Calculated properties

We ran dielectric-dependent r2SCAN hybrid on r2SCAN geometries on substitutional Al on the Si site at the Si-core 90° Shockley partial in SiC (space group #216) (Burgers vector 1/6⟨112⟩, line along ⟨110⟩, glide plane (111), core structure: glide set, with the double-period reconstruction, one defect per 12.3 Å of line) (remark: the same calculation in r2SCAN missed its lab check in Si) and found that its binding energy to the dislocation (positive = attractive) for a mid-gap Fermi level, charge state +1 at the core and -1 in the bulk is 0.78 eV.
When Si substituting for P at the Ga core of a 90° Shockley partial in GaP (space group #216) (Burgers vector 1/6⟨112⟩, line along ⟨110⟩, glide plane (111), core structure: glide set, with the double-period reconstruction, one defect per 15.4 Å of line) is calculated with HSE06 on r2SCAN geometries (remark: the same calculation in r2SCAN missed its lab check in Si; includes the potential of a charged line, which depends on the cell), the binding energy to the dislocation (positive = attractive) at a Fermi level 0.75 eV above the VBM is 1.00 eV and the binding energy to the dislocation (positive = attractive) at a Fermi level 1.72 eV above the VBM is 0.24 eV.